First-principles data

Within r2SCAN+rVV10 on rescaled r2SCAN geometries, bromine trapped by the tantalum vacancy in tantalum heminitride [P-31m, #162] (Br coordination: 7 Ta + 4 N, incl. E_f(V_Ta) vs. elemental Ta, Br source: HBr, H2 released) (remark: not checked against measurements) is found to have a solution energy (without zero-point energy) of 4.66 eV and a solution energy (with zero-point energy from r2SCAN) of 4.67 eV. the polar Pca2₁ phase of Hf0.5Zr0.5O2 with 6.25 cat.% La and H on 3.12% of anion sites (fully relaxed (zero stress), one Hf15Zr15La2O62H2 SQS realization, single ferroelectric domain, Voigt axes 1 ∥ long lattice vector and 3 ∥ P counted from fluorite) was studied in LDA (remark: not checked against measurements), where its elastic constant C44 equals 89 GPa, its elastic constant C55 equals 89 GPa and its elastic constant C66 equals 122 GPa. A freestanding 0.97-nm-diameter nanowire oriented along the [0001] direction of Al3Pd2 [P-3m1, #164] (24 atoms/cell, cell formula Al14Pd10, 300 K, I ∥ wire axis) was studied in r2SCAN (remark: not checked against measurements), where its ballistic conductance equals 6.25 G₀, its ballistic conductance per cross-sectional area equals 0.654 ×10¹⁵ S/m², its ratio to the bulk's ballistic conductance per area equals 1.50 and its ratio to the bulk's conductivity (at the same constant relaxation time) equals 0.975. Within LAK on r2SCAN geometries, an In atom (bonded to 4 O; 2.88 Å from the defect) at an O vacancy holding two H (charge +2; as one H on metal and a hydroxyl; the missing O was bonded to 3 Ga; nearest metals Ga at 1.5 Å, Zn at 2.9 Å, Ga at 3.0 Å, Ga at 3.0 Å and Ga at 3.0 Å) in a-InGaZnO (In:Ga:Zn = 1:4:1) (remark: such values missed their lab check, which had only other elements; a learned potential made the glass; includes a lasting rearrangement of the glass) is found to have a quadrupole coupling C_Q of ¹¹⁵In of 222 MHz. Within r2SCAN+rVV10, the reaction Ti-O + HBr → Ti-Br + H-O of one molecule with one Ti-O bond in amorphous TiO2 (at one 2.08 Å bond picked for a low transition state and for a low product, with the attacked Ti bonded to 5 O, and the leaving O to 2 Ti at an angle of 143° to the bond, in the product) (remark: a learned potential made the glass; other bonds change too; the molecule falls apart with no barrier; the attacked bond doesn't fully break) is found to have a Bader charge of the attacked Ti of 2.29 e, a Bader charge of the leaving O of -1.25 e, a Bader charge of the molecule's Br of -0.59 e and a Bader charge of the transferred H of 0.66 e. Within r2SCAN+rVV10, the reaction Si-H + H2S → Si-SH + H2 of one molecule with one Si-H bond in hydrogenated amorphous silicon, with 10% H (modelled as H12Si108) (at one 1.5 Å bond picked as typical, with the attacked Si bonded to 1 H and 3 Si, and the leaving H to 1 Si) (remark: this method missed its lab check on reaction energies; a learned potential made the glass; some cells of the glass have a lower form) is found to have a free energy of reaction (each gas at 1 bar, with the by-product removed to the gas, 25 °C) of -0.06 eV, a free energy of reaction (each gas at 1 bar, with the by-product removed to the gas, 400 °C) of 0.09 eV and a free energy of reaction (each gas at 1 bar, with the by-product removed to the gas, 900 °C) of 0.24 eV. Within PBEsol, antisite disorder in MoSi2 [I4/mmm] (long-range order parameter 0.90, where 1 is ordered and 0 random, begun with parallel moments) (remark: relaxed without spin) is found to have a root-mean-square displacement of the atoms from their lattice sites of 0.13 Å and a largest principal strain against the perfect crystal at equal volume (in any cell, uncertain by up to 2 points) of 0.4 %. an S vacancy near the interface of amorphous Al2O3 on monolayer MoS2 (1.5 Å into the monolayer MoS2 from interface 1, total charge +2, reaction: H in the S vacancy + H on a nearby anion → the vacancy + H2) was studied in HISS + transition-state theory with a kT/h prefactor (remark: one path at one site in one model; a lower spin state wasn't relaxed; not checked against measurements), where its log10 of the zero-point-corrected forward rate per second (at 125 °C) equals 4.7 and its log10 of the zero-point-corrected forward rate per second (at 400 °C) equals 8.3.